DFT results

Al-B-O-N glass (cation ratio Al:B = 56:44, N/(N+O) = 0.31); r²SCAN with HSE06's shift (remark: a learned potential made the glass); theoretical E_g (Tauc) 5.195 eV; refractive index at a wavelength of 633 nm 1.744